Relaxed structures from a DFT study of the etch step (*O)3Si(OH) + HF(g) + HF(g) → (*O)2SiF(OH) + *OH + HF(g) (HF breaking the Si-O back bond, with a second HF as the proton's relay) on α-quartz SiO2(10-10) with 7.6 vicinal silanols per nm²

They can include metastable forms, forms that only their symmetry keeps from distorting, and reference structures, such as a clean host or a free molecule. Many lattices were held, and may come from another functional. Learned potentials proposed many of the starting structures, and made any amorphous part.

A slab (2 F, 22 H, 70 O and 30 Si atoms), relaxed in r2SCAN+rVV10 with the first 50 atoms held:
124
Lattice="11.1211 0 0 0.9374 11.7659 0 0 0 25" pbc="T T F"
O 2.27 1.44 6
O 9.13 3.794 6
O 4.869 6.147 6
O 11.729 8.5 6
O 7.468 10.853 6
H 9.507 0.821 6.15
H 1.326 1.627 6.058
H 5.245 3.174 6.15
H 8.186 3.98 6.058
H 0.985 5.527 6.15
H 3.925 6.333 6.058
H 7.845 7.88 6.15
H 10.785 8.686 6.058
H 3.584 10.234 6.15
H 6.524 11.04 6.058
O 10.154 1.363 6.607
O 5.893 3.716 6.607
O 1.633 6.069 6.607
O 8.493 8.422 6.607
O 4.232 10.776 6.607
Si 2.844 0.477 7.166
Si 9.704 2.83 7.166
Si 5.443 5.183 7.166
Si 1.182 7.536 7.166
Si 8.042 9.889 7.166
O 4.239 1.069 7.729
O 11.099 3.422 7.729
O 6.838 5.776 7.729
O 2.577 8.129 7.729
O 9.437 10.482 7.729
O 1.736 0.404 8.335
O 8.596 2.757 8.335
O 4.335 5.111 8.335
O 11.195 7.464 8.335
O 6.935 9.817 8.335
O 6.589 1.14 8.897
O 2.328 3.493 8.897
O 9.188 5.846 8.897
O 4.928 8.199 8.897
O 11.788 10.553 8.897
Si 5.005 1.33 9.123
Si 0.744 3.684 9.123
Si 7.604 6.037 9.123
Si 3.343 8.39 9.123
Si 10.203 10.743 9.123
Si 8.002 1.723 9.425
Si 3.741 4.076 9.425
Si 10.601 6.429 9.425
Si 6.34 8.782 9.425
Si 2.079 11.135 9.425
O 3.087 9.897 9.65
O 9.005 0.482 9.653
O 4.742 2.834 9.655
O 0.484 5.189 9.651
O 7.345 7.542 9.652
O 4.457 0.28 10.223
O 11.313 2.633 10.215
O 7.027 4.985 10.203
O 2.784 7.346 10.222
O 9.643 9.69 10.208
O 0.948 0.154 10.818
O 7.789 2.504 10.817
O 3.547 4.873 10.818
O 10.404 7.211 10.819
O 6.155 9.562 10.822
Si 0.613 1.626 11.4
Si 7.44 3.975 11.39
Si 3.21 6.342 11.412
Si 10.087 8.69 11.39
Si 5.828 11.035 11.4
O 1.94 2.188 12.137
O 8.76 4.559 12.114
O 4.546 6.95 12.117
O 11.427 9.269 12.088
O 7.156 11.604 12.129
O 10.47 1.507 12.395
O 6.181 3.851 12.393
O 8.853 8.591 12.421
O 4.581 10.891 12.416
O 1.985 6.232 12.453
O 11.142 4.619 13.256
O 6.901 7.052 13.317
O 2.633 9.328 13.341
O 4.273 2.288 13.401
O 9.502 11.705 13.382
Si 6.979 0.199 13.508
Si 2.684 2.546 13.528
Si 9.569 4.884 13.472
Si 5.314 7.246 13.499
Si 1.047 9.601 13.485
Si 10.021 0.607 13.665
Si 5.726 2.962 13.674
Si 1.442 5.308 13.677
Si 8.366 7.669 13.66
Si 4.055 10.024 13.672
O 6.773 1.748 13.882
O 2.481 4.093 13.906
O 9.376 6.434 13.87
O 12.003 11.159 13.859
O 5.104 8.8 13.985
O 2.127 1.577 14.725
O 9.041 3.922 14.687
O 4.774 6.277 14.686
O 11.589 8.66 14.683
O 7.359 11.006 14.716
H 2.777 0.028 15.013
O 10.159 1.487 15.012
H 1.198 1.657 15.002
H 9.735 2.373 15.011
O 5.87 3.848 15.012
H 8.12 4.003 14.983
H 5.431 4.726 15.021
O 1.377 6.127 15.049
H 1.056 7.049 15.04
O 8.473 8.533 15.02
H 10.668 8.761 14.976
H 8.062 9.421 15.039
O 4.139 10.906 15.016
H 6.488 11.198 15.094
H 4.131 6.642 15.329
H 5.612 8.964 15.566
F 3.475 7.755 16.516
F 5.73 8.915 16.511
H 4.249 8.249 16.751

A slab (2 F, 22 H, 70 O and 30 Si atoms), relaxed in r2SCAN+rVV10 with the first 50 atoms held:
124
Lattice="11.1211 0 0 0.9374 11.7659 0 0 0 25" pbc="T T F"
O 2.27 1.44 6
O 9.13 3.794 6
O 4.869 6.147 6
O 11.729 8.5 6
O 7.468 10.853 6
H 9.507 0.821 6.15
H 1.326 1.627 6.058
H 5.245 3.174 6.15
H 8.186 3.98 6.058
H 0.985 5.527 6.15
H 3.925 6.333 6.058
H 7.845 7.88 6.15
H 10.785 8.686 6.058
H 3.584 10.234 6.15
H 6.524 11.04 6.058
O 10.154 1.363 6.607
O 5.893 3.716 6.607
O 1.633 6.069 6.607
O 8.493 8.422 6.607
O 4.232 10.776 6.607
Si 2.844 0.477 7.166
Si 9.704 2.83 7.166
Si 5.443 5.183 7.166
Si 1.182 7.536 7.166
Si 8.042 9.889 7.166
O 4.239 1.069 7.729
O 11.099 3.422 7.729
O 6.838 5.776 7.729
O 2.577 8.129 7.729
O 9.437 10.482 7.729
O 1.736 0.404 8.335
O 8.596 2.757 8.335
O 4.335 5.111 8.335
O 11.195 7.464 8.335
O 6.935 9.817 8.335
O 6.589 1.14 8.897
O 2.328 3.493 8.897
O 9.188 5.846 8.897
O 4.928 8.199 8.897
O 11.788 10.553 8.897
Si 5.005 1.33 9.123
Si 0.744 3.684 9.123
Si 7.604 6.037 9.123
Si 3.343 8.39 9.123
Si 10.203 10.743 9.123
Si 8.002 1.723 9.425
Si 3.741 4.076 9.425
Si 10.601 6.429 9.425
Si 6.34 8.782 9.425
Si 2.079 11.135 9.425
O 3.084 9.895 9.648
O 9.006 0.482 9.656
O 4.744 2.838 9.654
O 0.486 5.189 9.655
O 7.341 7.538 9.653
O 4.455 0.281 10.237
O 11.304 2.637 10.216
O 7.075 4.993 10.233
O 2.745 7.334 10.183
O 9.62 9.684 10.193
O 0.944 0.156 10.816
O 7.82 2.513 10.821
O 3.556 4.877 10.819
O 10.401 7.211 10.82
O 6.163 9.559 10.818
Si 0.627 1.63 11.394
Si 7.517 3.986 11.411
Si 3.181 6.349 11.369
Si 10.082 8.696 11.377
Si 5.812 11.023 11.431
O 11.422 9.31 12.036
O 1.974 2.214 12.082
O 8.857 4.54 12.144
O 4.509 7.007 12.061
O 7.183 11.612 12.088
O 10.524 1.52 12.437
O 6.263 3.901 12.427
O 1.952 6.243 12.401
O 8.869 8.582 12.436
O 4.64 10.818 12.496
O 2.689 9.476 13.097
O 6.943 6.886 13.195
O 4.338 2.295 13.316
O 9.525 11.693 13.342
Si 2.754 2.564 13.45
O 11.195 4.671 13.445
Si 5.38 7.157 13.384
Si 1.119 9.623 13.391
Si 7.001 0.19 13.47
Si 9.599 4.893 13.539
Si 8.341 7.635 13.633
Si 10.03 0.594 13.676
Si 5.783 2.955 13.654
Si 1.538 5.332 13.681
O 6.834 1.751 13.844
O 2.591 4.122 13.818
O 9.385 6.446 13.921
O 5.378 8.794 13.867
Si 4.055 10.002 13.853
O 11.995 11.136 13.895
O 4.789 6.297 14.623
O 11.75 8.587 14.565
O 2.22 1.626 14.673
O 9.044 3.929 14.736
O 7.366 11.028 14.688
H 5.711 8.798 14.838
H 3.182 0.242 14.903
H 3.855 6.404 14.893
H 7.933 9.437 14.943
H 6.424 11.165 14.933
O 10.134 1.456 15.036
H 1.292 1.632 14.95
H 9.718 2.343 15.04
O 5.882 3.804 15.027
H 8.11 3.981 14.997
H 5.455 4.681 15.041
O 1.767 6.206 15.02
H 1.389 7.113 15.011
O 8.194 8.488 14.985
H 10.916 8.763 15.015
O 4.543 11.126 14.957
F 3.475 9.042 15.268
H 4.623 8.964 16.209
F 5.579 8.833 16.367

A slab (2 F, 22 H, 70 O and 30 Si atoms), relaxed in r2SCAN+rVV10 with the first 50 atoms held:
124
Lattice="11.1211 0 0 0.9374 11.7659 0 0 0 25" pbc="T T F"
O 2.27 1.44 6
O 9.13 3.794 6
O 4.869 6.147 6
O 11.729 8.5 6
O 7.468 10.853 6
H 9.507 0.821 6.15
H 1.326 1.627 6.058
H 5.245 3.174 6.15
H 8.186 3.98 6.058
H 0.985 5.527 6.15
H 3.925 6.333 6.058
H 7.845 7.88 6.15
H 10.785 8.686 6.058
H 3.584 10.234 6.15
H 6.524 11.04 6.058
O 10.154 1.363 6.607
O 5.893 3.716 6.607
O 1.633 6.069 6.607
O 8.493 8.422 6.607
O 4.232 10.776 6.607
Si 2.844 0.477 7.166
Si 9.704 2.83 7.166
Si 5.443 5.183 7.166
Si 1.182 7.536 7.166
Si 8.042 9.889 7.166
O 4.239 1.069 7.729
O 11.099 3.422 7.729
O 6.838 5.776 7.729
O 2.577 8.129 7.729
O 9.437 10.482 7.729
O 1.736 0.404 8.335
O 8.596 2.757 8.335
O 4.335 5.111 8.335
O 11.195 7.464 8.335
O 6.935 9.817 8.335
O 6.589 1.14 8.897
O 2.328 3.493 8.897
O 9.188 5.846 8.897
O 4.928 8.199 8.897
O 11.788 10.553 8.897
Si 5.005 1.33 9.123
Si 0.744 3.684 9.123
Si 7.604 6.037 9.123
Si 3.343 8.39 9.123
Si 10.203 10.743 9.123
Si 8.002 1.723 9.425
Si 3.741 4.076 9.425
Si 10.601 6.429 9.425
Si 6.34 8.782 9.425
Si 2.079 11.135 9.425
O 4.748 2.841 9.647
O 3.084 9.896 9.646
O 9.007 0.482 9.652
O 0.484 5.189 9.656
O 7.342 7.54 9.658
O 11.323 2.63 10.208
O 7.058 4.985 10.22
O 2.753 7.333 10.189
O 9.632 9.684 10.203
O 4.478 0.297 10.266
O 0.96 0.163 10.818
O 7.815 2.504 10.82
O 3.531 4.865 10.82
O 10.387 7.201 10.822
O 6.138 9.57 10.813
Si 0.712 1.657 11.383
Si 7.506 3.98 11.398
Si 3.187 6.342 11.374
Si 10.123 8.696 11.372
Si 5.867 11.042 11.454
O 2.091 2.238 12.014
O 4.546 6.948 12.037
O 11.496 9.266 11.985
O 7.29 11.58 12.047
O 8.854 4.535 12.103
O 6.272 3.868 12.433
O 1.981 6.273 12.435
O 10.656 1.623 12.478
O 8.97 8.606 12.5
O 4.781 10.924 12.628
O 2.783 9.486 12.908
O 7.048 6.787 12.975
O 9.653 11.763 13.187
O 11.217 4.585 13.284
Si 5.511 7.128 13.284
Si 1.233 9.645 13.286
Si 7.128 0.176 13.413
O 4.371 2.3 13.383
Si 2.789 2.588 13.431
Si 9.64 4.834 13.48
Si 10.142 0.614 13.633
Si 8.383 7.542 13.557
O 5.57 8.802 13.588
Si 5.833 2.929 13.682
Si 1.507 5.312 13.659
O 2.6 4.137 13.823
Si 4.106 9.887 13.798
O 1.005 11.164 13.784
O 6.865 1.704 13.861
O 9.441 6.389 13.906
H 6.345 8.981 14.192
O 0.705 8.696 14.526
O 2.182 1.638 14.612
O 5.015 6.343 14.613
O 7.623 10.936 14.617
O 9.103 3.863 14.68
H 2.858 0.158 14.773
H 1.256 1.699 14.897
H 1.169 7.076 14.918
O 7.871 8.367 14.86
H 8.101 9.324 14.915
O 10.196 1.395 15.048
O 5.992 3.797 15.04
H 8.18 3.942 14.974
O 1.458 6.146 15.026
F 3.707 8.695 14.957
O 4.064 11.006 15.021
H 9.779 2.282 15.06
H 5.576 4.679 15.051
H 4.289 6.789 15.081
H 0.83 9.101 15.392
H 7.067 11.252 15.374
H 5.138 11.203 15.992
F 5.96 11.392 16.511

A slab (2 F, 22 H, 70 O and 30 Si atoms), relaxed in r2SCAN+rVV10 with the first 50 atoms held:
124
Lattice="11.1211 0 0 0.9374 11.7659 0 0 0 25" pbc="T T F"
O 2.27 1.44 6
O 9.13 3.794 6
O 4.869 6.147 6
O 11.729 8.5 6
O 7.468 10.853 6
H 9.507 0.821 6.15
H 1.326 1.627 6.058
H 5.245 3.174 6.15
H 8.186 3.98 6.058
H 0.985 5.527 6.15
H 3.925 6.333 6.058
H 7.845 7.88 6.15
H 10.785 8.686 6.058
H 3.584 10.234 6.15
H 6.524 11.04 6.058
O 10.154 1.363 6.607
O 5.893 3.716 6.607
O 1.633 6.069 6.607
O 8.493 8.422 6.607
O 4.232 10.776 6.607
Si 2.844 0.477 7.166
Si 9.704 2.83 7.166
Si 5.443 5.183 7.166
Si 1.182 7.536 7.166
Si 8.042 9.889 7.166
O 4.239 1.069 7.729
O 11.099 3.422 7.729
O 6.838 5.776 7.729
O 2.577 8.129 7.729
O 9.437 10.482 7.729
O 1.736 0.404 8.335
O 8.596 2.757 8.335
O 4.335 5.111 8.335
O 11.195 7.464 8.335
O 6.935 9.817 8.335
O 6.589 1.14 8.897
O 2.328 3.493 8.897
O 9.188 5.846 8.897
O 4.928 8.199 8.897
O 11.788 10.553 8.897
Si 5.005 1.33 9.123
Si 0.744 3.684 9.123
Si 7.604 6.037 9.123
Si 3.343 8.39 9.123
Si 10.203 10.743 9.123
Si 8.002 1.723 9.425
Si 3.741 4.076 9.425
Si 10.601 6.429 9.425
Si 6.34 8.782 9.425
Si 2.079 11.135 9.425
O 9.009 0.483 9.648
O 4.755 2.846 9.639
O 0.48 5.186 9.657
O 7.34 7.541 9.667
O 3.078 9.894 9.658
O 11.316 2.628 10.208
O 7.079 4.991 10.246
O 2.808 7.334 10.201
O 9.649 9.691 10.212
O 4.439 0.327 10.283
O 0.974 0.162 10.825
O 7.811 2.49 10.821
O 3.5 4.85 10.819
O 10.42 7.213 10.816
O 6.074 9.615 10.77
Si 0.671 1.648 11.391
Si 7.51 3.961 11.418
Si 3.25 6.344 11.385
Si 10.083 8.685 11.389
Si 5.792 11.044 11.459
O 4.66 6.825 12.033
O 2.027 2.242 12.065
O 8.898 4.469 12.095
O 11.402 9.266 12.126
O 7.16 11.595 12.129
O 10.575 1.564 12.44
O 6.266 3.792 12.439
O 1.987 6.397 12.397
O 8.831 8.547 12.396
O 4.642 10.945 12.618
O 7.163 6.522 13.206
O 5.981 8.71 13.228
O 8.578 0.008 13.26
O 11.306 4.558 13.301
Si 5.645 7.122 13.271
Si 2.725 2.742 13.436
Si 9.716 4.854 13.433
O 2.622 9.425 13.388
Si 6.992 0.163 13.505
O 4.275 2.303 13.473
Si 1.019 9.625 13.513
Si 1.549 5.418 13.612
Si 8.445 7.494 13.565
Si 10.01 0.65 13.652
Si 5.759 2.939 13.729
O 2.742 4.331 13.665
O 9.656 6.438 13.74
Si 3.857 10.342 13.902
O 11.945 11.176 13.891
O 6.739 1.683 13.984
H 6.22 9.115 14.07
O 5.011 6.507 14.644
O 1.888 2.097 14.693
O 9.115 3.998 14.693
O 11.605 8.669 14.725
O 7.45 10.885 14.673
H 2.164 0.622 14.811
H 0.932 2.24 14.805
H 8.181 4.117 14.933
H 4.096 6.7 14.886
H 8.103 9.25 14.944
O 10.076 1.528 15.006
H 9.629 2.402 15.004
O 5.914 3.877 15.035
H 5.531 4.774 15.011
O 1.554 6.211 15.007
H 1.128 7.093 15.028
O 8.375 8.31 14.963
H 10.67 8.688 14.979
F 4.587 9.427 14.997
O 3.527 11.504 14.973
H 6.848 11.264 15.358
H 3.836 0.024 15.832
F 4.705 0.191 16.241

A slab (2 F, 22 H, 70 O and 30 Si atoms), relaxed in r2SCAN+rVV10 with the first 50 atoms held:
124
Lattice="11.1211 0 0 0.9374 11.7659 0 0 0 25" pbc="T T F"
O 2.27 1.44 6
O 9.13 3.794 6
O 4.869 6.147 6
O 11.729 8.5 6
O 7.468 10.853 6
H 9.507 0.821 6.15
H 1.326 1.627 6.058
H 5.245 3.174 6.15
H 8.186 3.98 6.058
H 0.985 5.527 6.15
H 3.925 6.333 6.058
H 7.845 7.88 6.15
H 10.785 8.686 6.058
H 3.584 10.234 6.15
H 6.524 11.04 6.058
O 10.154 1.363 6.607
O 5.893 3.716 6.607
O 1.633 6.069 6.607
O 8.493 8.422 6.607
O 4.232 10.776 6.607
Si 2.844 0.477 7.166
Si 9.704 2.83 7.166
Si 5.443 5.183 7.166
Si 1.182 7.536 7.166
Si 8.042 9.889 7.166
O 4.239 1.069 7.729
O 11.099 3.422 7.729
O 6.838 5.776 7.729
O 2.577 8.129 7.729
O 9.437 10.482 7.729
O 1.736 0.404 8.335
O 8.596 2.757 8.335
O 4.335 5.111 8.335
O 11.195 7.464 8.335
O 6.935 9.817 8.335
O 6.589 1.14 8.897
O 2.328 3.493 8.897
O 9.188 5.846 8.897
O 4.928 8.199 8.897
O 11.788 10.553 8.897
Si 5.005 1.33 9.123
Si 0.744 3.684 9.123
Si 7.604 6.037 9.123
Si 3.343 8.39 9.123
Si 10.203 10.743 9.123
Si 8.002 1.723 9.425
Si 3.741 4.076 9.425
Si 10.601 6.429 9.425
Si 6.34 8.782 9.425
Si 2.079 11.135 9.425
O 9.005 0.482 9.654
O 4.744 2.836 9.653
O 0.484 5.189 9.652
O 7.347 7.543 9.654
O 3.082 9.895 9.651
O 4.453 0.284 10.222
O 11.315 2.639 10.222
O 7.012 4.981 10.192
O 2.796 7.346 10.233
O 9.657 9.69 10.212
O 0.956 0.162 10.817
O 7.791 2.506 10.816
O 3.525 4.856 10.821
O 10.417 7.212 10.822
O 6.144 9.566 10.819
Si 0.6 1.626 11.409
Si 7.415 3.973 11.381
Si 3.227 6.331 11.413
Si 10.123 8.697 11.39
Si 5.805 11.035 11.405
O 8.724 4.579 12.11
O 4.575 6.879 12.117
O 11.48 9.27 12.07
O 7.127 11.601 12.149
O 1.902 2.202 12.184
O 10.44 1.487 12.382
O 6.154 3.831 12.375
O 8.91 8.621 12.442
O 4.543 10.915 12.405
O 1.993 6.224 12.458
O 11.111 4.61 13.215
O 6.947 7.048 13.251
O 4.244 2.326 13.436
O 2.647 9.352 13.422
O 9.47 11.711 13.412
Si 6.942 0.188 13.535
Si 9.54 4.894 13.459
Si 5.361 7.261 13.475
Si 1.062 9.616 13.485
Si 2.654 2.542 13.575
Si 1.405 5.286 13.634
Si 8.383 7.681 13.65
Si 9.991 0.61 13.669
Si 5.716 2.97 13.681
Si 4.107 10.018 13.686
O 6.74 1.744 13.898
O 9.403 6.448 13.865
O 5.158 8.81 13.87
O 11.97 11.16 13.877
O 2.417 4.088 13.984
O 9.021 3.937 14.679
O 4.819 6.306 14.673
O 11.558 8.65 14.657
O 7.334 10.993 14.739
O 2.12 1.557 14.764
H 0.909 7.111 14.896
H 10.635 8.779 14.937
O 10.157 1.505 15.004
H 1.185 1.603 15.027
H 9.726 2.388 15.005
O 5.896 3.887 14.994
H 8.093 4.004 14.964
H 5.476 4.779 14.97
O 1.24 6.177 14.99
O 8.466 8.532 15.021
H 8.029 9.412 15.031
O 4.264 10.905 15.026
H 6.4 11.05 15.008
H 2.874 0.009 15.052
H 4.596 6.735 15.535
H 1.777 5.936 16.325
F 4.114 7.332 16.946
F 2.188 5.859 17.22
H 3.357 6.771 17.164

A slab (2 F, 22 H, 70 O and 30 Si atoms), relaxed in r2SCAN+rVV10 with the first 50 atoms held:
124
Lattice="11.1211 0 0 0.9374 11.7659 0 0 0 25" pbc="T T F"
O 2.27 1.44 6
O 9.13 3.794 6
O 4.869 6.147 6
O 11.729 8.5 6
O 7.468 10.853 6
H 9.507 0.821 6.15
H 1.326 1.627 6.058
H 5.245 3.174 6.15
H 8.186 3.98 6.058
H 0.985 5.527 6.15
H 3.925 6.333 6.058
H 7.845 7.88 6.15
H 10.785 8.686 6.058
H 3.584 10.234 6.15
H 6.524 11.04 6.058
O 10.154 1.363 6.607
O 5.893 3.716 6.607
O 1.633 6.069 6.607
O 8.493 8.422 6.607
O 4.232 10.776 6.607
Si 2.844 0.477 7.166
Si 9.704 2.83 7.166
Si 5.443 5.183 7.166
Si 1.182 7.536 7.166
Si 8.042 9.889 7.166
O 4.239 1.069 7.729
O 11.099 3.422 7.729
O 6.838 5.776 7.729
O 2.577 8.129 7.729
O 9.437 10.482 7.729
O 1.736 0.404 8.335
O 8.596 2.757 8.335
O 4.335 5.111 8.335
O 11.195 7.464 8.335
O 6.935 9.817 8.335
O 6.589 1.14 8.897
O 2.328 3.493 8.897
O 9.188 5.846 8.897
O 4.928 8.199 8.897
O 11.788 10.553 8.897
Si 5.005 1.33 9.123
Si 0.744 3.684 9.123
Si 7.604 6.037 9.123
Si 3.343 8.39 9.123
Si 10.203 10.743 9.123
Si 8.002 1.723 9.425
Si 3.741 4.076 9.425
Si 10.601 6.429 9.425
Si 6.34 8.782 9.425
Si 2.079 11.135 9.425
O 9.005 0.483 9.654
O 4.744 2.835 9.655
O 0.484 5.189 9.651
O 7.347 7.542 9.653
O 3.083 9.895 9.65
O 4.447 0.281 10.217
O 11.318 2.642 10.229
O 7.011 4.981 10.192
O 2.789 7.345 10.228
O 9.658 9.689 10.211
O 0.963 0.167 10.816
O 7.788 2.507 10.815
O 3.53 4.859 10.821
O 10.423 7.215 10.822
O 6.146 9.561 10.819
Si 0.601 1.626 11.414
Si 7.408 3.973 11.382
Si 3.214 6.332 11.409
Si 10.141 8.704 11.39
Si 5.788 11.027 11.399
O 11.505 9.289 12.05
O 8.712 4.579 12.119
O 4.542 6.896 12.136
O 1.897 2.21 12.2
O 7.104 11.594 12.151
O 10.44 1.477 12.384
O 6.143 3.833 12.373
O 1.967 6.212 12.439
O 4.516 10.88 12.38
O 8.938 8.627 12.455
O 11.085 4.611 13.243
O 6.943 7.069 13.208
O 9.458 11.7 13.395
Si 6.932 0.179 13.529
O 4.238 2.347 13.464
Si 9.51 4.892 13.478
Si 5.365 7.268 13.476
O 2.633 9.361 13.466
Si 1.045 9.618 13.494
Si 2.646 2.554 13.592
Si 1.383 5.288 13.627
Si 8.376 7.691 13.648
Si 9.974 0.606 13.67
Si 5.723 2.969 13.683
Si 4.099 10.025 13.697
O 6.742 1.738 13.878
O 9.376 6.445 13.885
O 5.131 8.801 13.903
O 11.947 11.156 13.9
O 2.409 4.108 13.99
O 11.478 8.618 14.599
O 8.987 3.935 14.693
O 4.929 6.278 14.691
O 7.317 10.999 14.74
O 2.111 1.577 14.783
H 0.802 7.11 14.849
O 10.123 1.508 15.002
H 1.173 1.606 15.039
H 9.69 2.389 15.001
O 5.952 3.87 15.003
H 8.051 3.984 14.962
H 5.559 4.775 14.992
O 1.233 6.213 14.973
O 8.416 8.535 15.022
H 10.595 8.82 14.95
H 7.983 9.418 15.026
O 4.341 10.955 14.993
H 6.375 11.062 14.989
H 2.907 0.03 15.065
H 4.306 6.57 15.387
H 2.268 6.475 15.874
F 3.034 6.785 16.462
H 2.681 8.417 16.731
F 2.419 9.315 16.673

A slab (2 F, 22 H, 70 O and 30 Si atoms), relaxed in r2SCAN+rVV10 with the first 50 atoms held:
124
Lattice="11.1211 0 0 0.9374 11.7659 0 0 0 25" pbc="T T F"
O 2.27 1.44 6
O 9.13 3.794 6
O 4.869 6.147 6
O 11.729 8.5 6
O 7.468 10.853 6
H 9.507 0.821 6.15
H 1.326 1.627 6.058
H 5.245 3.174 6.15
H 8.186 3.98 6.058
H 0.985 5.527 6.15
H 3.925 6.333 6.058
H 7.845 7.88 6.15
H 10.785 8.686 6.058
H 3.584 10.234 6.15
H 6.524 11.04 6.058
O 10.154 1.363 6.607
O 5.893 3.716 6.607
O 1.633 6.069 6.607
O 8.493 8.422 6.607
O 4.232 10.776 6.607
Si 2.844 0.477 7.166
Si 9.704 2.83 7.166
Si 5.443 5.183 7.166
Si 1.182 7.536 7.166
Si 8.042 9.889 7.166
O 4.239 1.069 7.729
O 11.099 3.422 7.729
O 6.838 5.776 7.729
O 2.577 8.129 7.729
O 9.437 10.482 7.729
O 1.736 0.404 8.335
O 8.596 2.757 8.335
O 4.335 5.111 8.335
O 11.195 7.464 8.335
O 6.935 9.817 8.335
O 6.589 1.14 8.897
O 2.328 3.493 8.897
O 9.188 5.846 8.897
O 4.928 8.199 8.897
O 11.788 10.553 8.897
Si 5.005 1.33 9.123
Si 0.744 3.684 9.123
Si 7.604 6.037 9.123
Si 3.343 8.39 9.123
Si 10.203 10.743 9.123
Si 8.002 1.723 9.425
Si 3.741 4.076 9.425
Si 10.601 6.429 9.425
Si 6.34 8.782 9.425
Si 2.079 11.135 9.425
O 9.006 0.482 9.656
O 4.742 2.834 9.655
O 0.483 5.189 9.653
O 7.345 7.543 9.655
O 3.086 9.897 9.65
O 4.458 0.284 10.227
O 11.316 2.631 10.213
O 7.022 4.981 10.197
O 2.801 7.35 10.237
O 9.636 9.69 10.204
O 0.951 0.152 10.82
O 7.789 2.502 10.818
O 3.541 4.866 10.819
O 10.402 7.212 10.819
O 6.145 9.565 10.822
Si 0.625 1.629 11.396
Si 7.438 3.976 11.385
Si 3.227 6.336 11.424
Si 10.085 8.691 11.386
Si 5.839 11.041 11.401
O 1.961 2.184 12.124
O 8.759 4.565 12.101
O 4.571 6.906 12.134
O 11.428 9.28 12.072
O 7.175 11.606 12.12
O 10.491 1.52 12.401
O 6.184 3.848 12.392
O 8.866 8.598 12.432
O 4.602 10.93 12.441
O 2.001 6.226 12.466
O 11.148 4.601 13.218
O 6.921 7.048 13.31
O 2.635 9.33 13.308
O 4.285 2.285 13.41
O 9.525 11.718 13.375
Si 7.002 0.201 13.497
Si 2.696 2.539 13.519
Si 9.58 4.878 13.453
Si 5.334 7.245 13.518
Si 1.05 9.602 13.465
Si 4.07 9.988 13.636
Si 10.043 0.613 13.664
Si 5.739 2.963 13.677
Si 1.438 5.294 13.674
Si 8.379 7.661 13.662
O 6.782 1.745 13.882
O 2.467 4.071 13.924
O 9.396 6.428 13.859
O 5.103 8.796 13.946
O 0.901 11.16 13.851
O 2.139 1.539 14.702
O 9.058 3.907 14.664
O 4.804 6.278 14.708
O 11.606 8.664 14.67
O 7.405 10.994 14.704
H 2.731 0.053 14.938
O 10.196 1.486 15.015
H 1.211 1.628 14.985
H 9.774 2.374 15.013
O 5.885 3.852 15.011
H 8.137 3.983 14.961
H 5.452 4.737 15.014
H 1.048 7.03 15.039
O 8.496 8.518 15.029
H 10.681 8.747 14.955
H 8.081 9.405 15.03
O 4.076 10.907 14.997
H 6.507 11.121 15.034
O 1.322 6.095 15.05
H 4.274 6.684 15.43
H 4.141 10.289 16.343
F 3.482 7.516 16.624
H 3.795 8.377 16.91
F 4.226 9.798 17.188
